{"compound": "AlCl3 adsorbed on fluorinated anatase TiO2(001), with 4.7 terminal F per nm²", "system": "coverage 0.78 per nm², intact", "method": "RPBE-D3//r2SCAN+rVV10", "remark": "not checked against measurements; the real surface's reconstruction is left out", "adsorption energy per half Al2Cl6 molecule consumed, free Al2Cl6 as reference [eV]": -0.38}
{"compound": "AlMe2Cl adsorbed on α-quartz SiO2(0001) with 9.7 F per nm²", "system": "0.70 intact molecules per nm²", "method": "r2SCAN+rVV10", "remark": "not checked against measurements; at best metastable, as a reacted form is lower in r2SCAN+rVV10", "adsorption energy relative to ½ [AlMe2Cl]2 [eV]": 0.16}
{"compound": "AlMe2Cl adsorbed on Si(111), with one OH on each top Si atom", "system": "0.87 intact molecules per nm²", "method": "r2SCAN+rVV10", "remark": "not checked against measurements; an idealized termination", "adsorption energy relative to ½ [AlMe2Cl]2 [eV]": -0.85}
{"compound": "one CO2 molecule on free-standing monolayer h-BN with a six-atom hole (one ring) whose 6 rim atoms each carry one H", "method": "HSE06-D3(BJ) on r2SCAN+rVV10 geometries", "remark": "r2SCAN+rVV10 missed its lab check on the few such cases measured; the molecule can also react with the sheet", "physisorption binding energy Eb (negative for a bound state) [eV]": -0.146}
{"compound": "N* on Ta(110)", "system": "1.6 N atoms per nm², energetically preferred site", "method": "rev-vdW-DF2", "remark": "this method missed its lab check on pure metals", "Ead of N with μ_N = E(NH3) − (3/2) E(H2) (gas-phase molecules, negative if exothermic) [eV]": -2.11}
{"compound": "AlMe3 adsorbed on β-Si3N4(0001) with 6.0 OH and 6.0 NH per nm²", "system": "0.67 intact molecules per nm²", "method": "rev-vdW-DF2//r2SCAN+rVV10", "remark": "not checked against measurements; the surface is metastable, as it has a lower form", "energy of adsorption from one-half of an isolated hexamethyldialuminum molecule [eV]": -0.54}
{"compound": "O* on Pt(111)", "system": "2.1 O atoms per nm², energetically preferred site", "method": "BEEF-vdW on rescaled rev-vdW-DF2 geometries", "remark": "the same calculation in rev-vdW-DF2 missed its lab check on pure metals", "adsorption energy of O relative to H2O(g) − H2(g) (negative = exothermic) [eV]": 1.26}
{"compound": "atomic H on the stepped Ru(10-15) surface", "system": "1.0 H atoms per nm², energetically preferred site", "method": "r2SCAN+rVV10 on rescaled rev-vdW-DF2 geometries", "remark": "the same calculation in rev-vdW-DF2 missed its lab check on pure metals", "E_ads(H) vs. ½ H2(g) (exothermic if < 0) [eV]": -0.76}
{"compound": "AlMe2Cl adsorbed on bare rutile GeO2(110)", "system": "0.93 intact molecules per nm²", "method": "r2SCAN+rVV10", "remark": "not checked against measurements; depends on the slab's thickness; at best metastable, as a reacted form is lower in r2SCAN+rVV10", "adsorption energy relative to ½ [AlMe2Cl]2 [eV]": -1.66}
{"compound": "AlCl3 on the OH/H-terminated Si0.5Ge0.5(100) surface (OH on each dimer's Si, H on its Ge, on alternate sides of the row)", "system": "0.82 intact molecules per nm²", "method": "r2SCAN+rVV10", "remark": "not checked against measurements; one random arrangement of the alloy", "adsorption energy per half Al2Cl6 molecule consumed, free Al2Cl6 as reference [eV]": -1.17}
{"compound": "AlCl3 adsorbate on a hydroxylated Y2O3(111) surface (bixbyite structure) with a bridging OH coverage of 3.1 per nm²", "system": "0.52 intact molecules per nm²", "method": "RPBE-D3//r2SCAN+rVV10", "remark": "not checked against measurements", "adsorption energy per half Al2Cl6 molecule consumed, free Al2Cl6 as reference [eV]": -3.00}
{"compound": "AlCl3/TiO2-terminated tetragonal SrTiO3(001) (clean)", "system": "0.83 intact molecules per nm²", "method": "r2SCAN+rVV10", "remark": "not checked against measurements; partly dissociated, with a bond stretched by over 18%; the real surface's reconstruction is left out", "adsorption energy per half Al2Cl6 molecule consumed, free Al2Cl6 as reference [eV]": -3.31}